{"formula": "GdHoAg2O4", "sg": "P-3m1", "xc": "DFT (r2SCAN)", "net moment without the 4f moments of Ho [μB per formula unit]": 0.00}